Simulation summary

At the r2SCAN meta-GGA level, an O atom (bonded to 4 In; 3.33 Å from the defect) at interstitial H (charge -1; as a hydroxyl; nearest metals Ga at 2.4 Å, In at 2.4 Å, Zn at 2.6 Å, In at 2.8 Å and In at 3.1 Å) in amorphous phase of In-Ga-Zn-O with 10:1:1 cation stoichiometry (remark: not checked against measurements; a learned potential made the glass; metals trap two of the electrons, and in HSE06 such forms are almost never as stable as charge +1; includes a lasting rearrangement of the glass; without the cell's charged background, about 0.2 eV higher per unit of positive charge; with the core hole its sign may differ) shows an initial-state O 1s core-level shift (CLS) from the mean O binding energy in the defect-free film of 0.04 eV and an O 1s binding energy shift without final-state effects, relative to the same atom in the absence of the defect of -0.22 eV.